{"formula": "Co2CaSrN2", "sg": "#115", "case": "temperature: 300", "xc": "r²SCAN", "four-phonon contribution to the total scattering rate of heat-carrying phonons at 300 K (BTE, r2SCAN) [%]": 6.2, "phonon mean free path at which the normalized cumulative κ_L reaches 0.5 (BTE with r2SCAN, T = 300 K) [nm]": 27.5}
{"formula": "Na2Pt", "sg": "Pn-3m", "xc": "the Bethe-Salpeter equation (on r2SCAN's bands)", "BSE binding energy of the lowest singlet exciton [eV]": 0.473, "ΔE_ST [meV]": 287.2, "oscillator strength of the first bright exciton along its strongest polarization direction [per nm³]": 0.4, "total oscillator strength density of the lowest-lying bright exciton [per nm³]": 0.39, "offset above S_1 of the lowest singlet exciton that is not optically dark [meV]": 35, "energy offset ΔE of the lowest optically bright exciton from the lowest singlet state [meV]": 35}
{"formula": "Ni2ThSi2", "sg": "#139", "xc": "PBEsol", "net magnetization [μB/atom]": 0.0}
{"formula": "NbBe2C2", "sg": "P63/mmc", "xc": "anisotropic Eliashberg theory in PBEsol", "superconducting critical temperature T_c (anisotropic Migdal–Eliashberg) [K]": 14.4}
{"formula": "InBr3", "sg": "Pnna", "case": "temperature: 300", "xc": "Boltzmann equation in PET-MAD, on a structure that the potential relaxed and DFT didn't", "direction-averaged lattice thermal conductivity at 300 K from the phonon BTE with a machine-learning interatomic potential [W/m-K]": 0.94, "lattice contribution to the thermal conductivity at 300 K, maximum over all directions (Boltzmann transport, machine-learnt potential) [W/m-K]": 1.10, "κ_L along the lowest-κ direction at 300 K (MLIP, BTE) [W/m-K]": 0.73, "ratio of largest to smallest principal lattice thermal conductivity at 300 K from the phonon Boltzmann equation with a machine-learnt potential": 1.50, "directionally averaged lattice thermal conductivity κ_L of the isotopically pure crystal at 300 K from the phonon BTE with an ML potential [W/m-K]": 0.94, "MLIP-BTE average phonon linewidth normalized by frequency at 300 K [%]": 3.96}
{"formula": "Bi8SnSe", "sg": "#166", "xc": "r2SCAN+rVV10", "bulk modulus [GPa]": 54}
{"formula": "Sc17CO6N10", "sg": "#12", "xc": "r²SCAN", "average volume per atom [Å³ per atom]": 11}
{"formula": "HfAlMn2SiN5", "sg": "#4", "case": "temperature: 300, grain: 20", "xc": "Boltzmann equation in PET-OMat, on a structure that the potential relaxed and DFT didn't", "remark": "without scattering by spins", "b-axis lattice thermal conductivity at 300 K (machine-learned interatomic potential, phonon BTE) [W/m-K]": 12.13, "lattice thermal conductivity along the c axis at 300 K (BTE, MLIP) [W/m-K]": 11.13, "direction-averaged κ_L for 20 nm grains at 300 K from the phonon BTE with an MLIP [W/m-K]": 2.35}
{"formula": "BiRhMg", "sg": "#216", "xc": "r2SCAN+rVV10, with independent particles", "extinction coefficient k of the film at 193 nm": 2.06, "index of refraction of the film at 193 nm": 2.13, "layer thickness d (OD = 3, λ = 193 nm) [nm]": 51}
{"formula": "NiMo5Si2", "sg": "#115", "xc": "r²SCAN", "elastic shear modulus [GPa]": 101, "elastic modulus [GPa]": 268}
{"formula": "Al2HgBa3O5Te", "sg": "#198", "xc": "r²SCAN", "remark": "with spin-orbit coupling", "decomposition energy ΔE_d (compound minus competing phases) [meV atom⁻¹]": 112}
{"formula": "MgTlBO3", "sg": "#198", "xc": "r²SCAN", "bulk modulus [GPa]": 64}